Crystal	Theory	Remark	Reaction energy E_rxn, non-interacting separate adsorbates [eV]
the reaction CH3C(C)C(CH2)(CH3)O* + O* → CH3C(C)C(CH)(CH3)O* + OH* on Ru(0001)	r²SCAN+rVV10//rev-vdW-DF2	not checked against measurements	0.73